{"compound": "trigonal In2PSb", "space_group": "#156", "method": "r2SCAN+rVV10", "remark": "doubtful: it includes the strain energy of another functional's geometry", "energy of formation [eV per atom]": -0.20}
{"compound": "trigonal SnSi3C2Ge2", "space_group": "#156", "system": "(11-20)-oriented surface, 9.1-Å-thick slab", "method": "PET-OMat-S (machine-learned potential)", "surface energy [J/m²]": 0.65}
{"compound": "Li2TiWO6", "space_group": "R3", "method": "DFT-PBE", "lattice constant a [Å]": 5.108, "lattice constant c [Å]": 13.71}
{"compound": "rhombohedral TeSO6", "space_group": "#148", "system": "substitutional vanadium on the Te site, substituted fraction x = 1/4", "method": "DFT (LDA)", "net spin moment of the cell [μB]": 0.992, "largest spin moment on one atom [μB]": 0.064}
{"compound": "rhombohedral barium metatitanate", "system": "substitutional K on the Ba site, biaxial ε_∥ = -1% on (0001), doping level 1/7", "method": "SevenNet-l3i5 (machine-learned potential)", "substitution energy [eV]": 3.83}
{"compound": "trigonal In3As2Sb", "space_group": "#156", "system": "(11-20)-oriented surface, 8.8-Å-thick slab", "method": "PET-OMAD-S (machine-learned potential)", "surface energy [J/m²]": 0.45}
{"compound": "hexagonal NaNbSeS", "space_group": "#187", "system": "(11-20)-oriented surface, 6.8-Å-thick slab", "method": "DFT (LDA)", "ionization potential [eV]": 3.68}
{"compound": "Be2YN2Br", "space_group": "P-6m2", "system": "neutral N vacancy, 24-atom cell", "method": "DFT-r2SCAN", "mean outward shift of the defect site's first shell of neighbours [Å]": 0.408, "largest shift of a host atom [Å]": 0.422}